DFT results

We ran PBE on Co2ZrIn (Fm-3m, cubic) and found that its largest local moment is 0.67 μ_B, its magnetisation μ0M is 0.20 T, its modulus of the electron spin polarization P(EF) is 80 % and its energy by which FM order is favored over the best competing order is 1 meV per magnetic atom.
We ran r2SCAN+rVV10 on Rb2Ba2O3 (C2/m, monoclinic) and found that its calculated Eg is 1.08 eV.